First-principles data

Ba5Ta2Nb2O15 in P3m1 was studied in MACE-MPA-0 (machine-learned potential), where its Hill shear modulus equals 54.00 GPa, its Young's modulus E in the Hill approximation equals 139.7 GPa, its highest Γ-point phonon frequency of the simulation cell equals 817.0 cm-1, its E_mix (ref. Ba5Ta4O15 and Ba5Nb4O15, both P-3m1) equals -1.290 meV per atom, its isotropic Poisson ratio (VRH) equals 0.293 and its aggregate compressional wave velocity V_P equals 5.211 km/s.